When Al2W3N6 [Cm] is calculated with HSE06 hybrid DFT, the theoretical minimum vertical gap between the valence and conduction bands is 1.86 eV.
When ScMo2Co3Ge3 [Imm2] is calculated with HSE06 hybrid DFT, the theoretical minimum vertical gap between the valence and conduction bands is 1.55 eV.